Q: What does DFT (PBEsol) give for B_C in Si7C in P-4m2, no. 115 (site fraction 1/4)?
A: The lattice constant a is 3.638 Å, the lattice constant c is 10.53 Å, the mean distance from the doped site to its 4 nearest neighbours is 2.124 Å and the change in volume per atom is 0.898 %.

Task: estimate the DFT (PBEsol) result for the (11-20) surface of InGaP2 in R-3m (5.6 Å film).
Answer: density of states within about 0.2 eV of the Fermi level 0.688 states/eV per atom